{"formula": "Te3MoO12", "sg": "Pmmm", "case": "in the W3MoO12 lattice", "xc": "r2SCAN", "density of states within about 0.4 eV of the Fermi level [states/eV per atom]": 0.269}
{"formula": "Na2CoSe2", "sg": "Ibam", "case": "parallel spin alignment", "xc": "PBEsol", "remark": "doubtful", "density of states within about 0.4 eV of the Fermi level [states/eV per atom]": 0.703, "spin polarisation near the Fermi level [%]": -42.26}
{"formula": "HfCoSi", "sg": "Pnma", "xc": "rSCAN", "density of states within about 0.4 eV of the Fermi level [states/eV per atom]": 0.644}
{"formula": "ordered YTi0.5Hf1.5Ir3", "sg": "Immm", "xc": "PBEsol", "density of states within about 0.4 eV of the Fermi level [states/eV per atom]": 0.681}
{"formula": "Hf4Co2NiIr", "sg": "Pmm2", "xc": "GAM", "density of states within about 0.4 eV of the Fermi level [states/eV per atom]": 0.751}
{"formula": "TaNi3AlGa", "sg": "Pmmm", "xc": "PBEsol", "density of states within about 0.4 eV of the Fermi level [states/eV per atom]": 0.670}
{"formula": "Cu4Rh2NiAl7", "sg": "C2/m", "xc": "PBEsol", "density of states within about 0.4 eV of the Fermi level [states/eV per atom]": 0.269, "shear modulus (Hill average) [GPa]": 66.41, "Young's modulus (Hill average) [GPa]": 175.0, "Poisson's ratio (Hill average)": 0.318, "longitudinal speed of sound in a polycrystal [km/s]": 6.161, "transverse speed of sound in a polycrystal [km/s]": 3.183}
{"formula": "V3Pd7", "sg": "C2/m", "case": "ISPIN = 1", "xc": "r2SCAN", "density of states within about 0.4 eV of the Fermi level [states/eV per atom]": 1.057, "energy relative to the ferromagnetic start [meV per V atom]": 181.8}
{"formula": "Mn2Pd3", "sg": "I4/mmm", "case": "parallel spin alignment", "xc": "WC", "density of states within about 0.4 eV of the Fermi level [states/eV per atom]": 0.588, "spin polarisation near the Fermi level [%]": -7.20, "largest spin moment on one atom [μB]": 3.829, "experiment": "Mn2Pd3 (phase not stated): ordered moment 4.1 μB (for Mn, neutron diffraction)"}
{"formula": "lanthanum hexaboride", "sg": "P4/mmm", "case": "in the PuB6 lattice", "xc": "HSE06", "density of states within about 0.4 eV of the Fermi level [states/eV per atom]": 0.110}
{"formula": "ordered Hf0.75Ti0.25P", "sg": "P3m1", "xc": "TM", "density of states within about 0.4 eV of the Fermi level [states/eV per atom]": 0.313}
{"formula": "Sc6Zr3SO2", "sg": "C2/m", "case": "shear strain of +2.25% between the [001] and [010] directions", "xc": "PBEsol", "density of states within about 0.4 eV of the Fermi level [states/eV per atom]": 0.955, "energy relative to the unstrained cell [meV/atom]": 1.122, "shear stress [GPa]": 0.880}
{"formula": "C4H6Se4", "sg": "P21/c", "xc": "r2SCAN+SOC", "density of states within about 0.4 eV of the Fermi level [states/eV per atom]": 0.155}
{"formula": "Os2BC", "sg": "P-6m2", "xc": "r2SCAN", "remark": "doubtful: the average over energy may be far from the value at the Fermi level itself, and can even change the other way", "density of states within about 0.4 eV of the Fermi level [states/eV per atom]": 0.336}
{"formula": "Hf3Ta2WN6", "sg": "P3m1", "case": "-1.5% uniaxial strain parallel to [11-20]", "xc": "WC", "density of states within about 0.4 eV of the Fermi level [states/eV per atom]": 0.313}
{"formula": "Cu2CdSiS4", "sg": "Ama2", "xc": "SCAN+rVV10", "density of states within about 0.4 eV of the Fermi level [states/eV per atom]": 0.209}